Simulation summary

| Formula | Symmetry | System | Functional | Remark | Result | measured |
|---|---|---|---|---|---|---|
| PbFCl-type CaBrF | P4/nmm | - | r2SCAN | - | volume 20.7 A^3/atom | - |
| orthorhombic VPS(1 0 3) slab | Immm | - | PBE | - | surface energy γ 0.50 J/m^2 | - |
| monoclinic Cu3TlSe2 | C2/m | element: Cu, temperature: 600, vacancies: 0 | PET-MAD, by classical dynamics | an upper limit | base-10 logarithm of the tracer self-diffusion coefficient of copper (or an upper bound on it) in the perfect lattice at 600 K, from molecular dynamics with a universal machine-learning potential -6.63 cm²/s; log₁₀ σ_ion of Cu (value or upper limit, 600 K, perfect crystal, uMLIP-MD) -1.42 S/cm | - |
| monoclinic Pb2Sr3Tl2F12 | C2/m | - | PBEsol | - | density ρ 6.24 g/cc | - |
| L10 ZnPt | P4/mmm | - | PBE | - | E_form -0.56 eV/atom | - |
| MoTe2: monolayer MoTe2 with 3 Mo added, structure 42ba8f | - | - | Our DFT code (PBEsol) | - | energy change from the start -0.83 eV | - |
| rhombohedral TaAgO3 | R-3c | - | r2SCAN+rVV10 | - | density ρ 9.32 g/cc; E_hull (compound itself excluded from the hull) -7 meV/atom; cohesive energy (E_coh) 6.28 eV/atom | TaAgO3 (perovskite type): density = 9.244 g/cm³ (X-ray cell volume) |
| AgScSe2 | P-3m1 | (10-13) surface | r2SCAN+rVV10 | perhaps lowered by a distortion | surface energy γ 0.67 J/m^2 | - |
| H3C–Si–Si(O)–CH3 dimers at −0.5% strain | - | - | VASP (PBE, half hole) | - | Si 2p core-level shift of the right atom 0.64 eV | - |
| monoclinic ordered ZnPSe0.5S2.5 | P21/m | - | HSE06+D3 | - | E_hull (compound itself excluded from the hull) 5 meV/atom | - |
| orthorhombic WO2Br2 | Pmc21 | - | r2SCAN+D4 | - | magnetic moment 0.00 μB/atom | - |
| NaScO2 | Fd-3m | - | r2SCAN | - | E_form -3.10 eV/atom | - |
| cubic AlAu2Pa | Fm-3m | - | r2SCAN | - | magnetic moment 0.00 μB/atom | - |
| crystal of GaAs grown at anion share 0.65 and a temperature of 1000 °C, with zinc doping of 10^19.9 per cm³ | - | - | VASP (PBEsol with hybrid band edges) | - | common logarithm of the number of holes per cubic centimeter 19.89; acceptor ionization energy 0.0223 eV; log₁₀(solubility/cm⁻³) 20.52; supersaturation (μ − μ_sat) -0.260 eV | - |
| orthorhombic Cu9K2S6 | Amm2 | - | r2SCAN | - | E_form -0.46 eV/atom | - |
| triclinic PdPb7I16 | P-1 | no spin | rev-vdW-DF2 | - | density ρ 5.98 g/cc | - |